## FeIr$_2$ [Immm]
r2SCAN meta-GGA results
computed VBM–CBM gap: 0.0 eV

## Sc4Hf3O12 [P-1]
HSE06 hybrid DFT results
computed VBM–CBM gap: 6.0 eV

## LuVIr$_2$SbAs [P$\bar{4}$m2]
HSE06 hybrid DFT results
computed VBM–CBM gap: 0.9 eV

## PbZrS$_3$ [Pnma]
HSE06 hybrid DFT results
computed VBM–CBM gap: 1.5 eV

## KMn$_4$O$_8$ [Cm]
HSE06 hybrid DFT results
computed VBM–CBM gap: 1.9 eV

## LaY$_2$Al$_9$ [R$\bar{3}$m]
r2SCAN meta-GGA results
computed VBM–CBM gap: 0.0 eV

## rubidium hexafluoroplatinate(IV) [P$\bar{3}$m1]
r²SCAN0 results
computed VBM–CBM gap: 6.3 eV

## Ag$_3$Sn [Fm$\bar{3}$m]
r2SCAN meta-GGA results
computed VBM–CBM gap: 0.0 eV
measured: Ag3Sn (Pmmn): band gap 0 eV (a metal, no gap)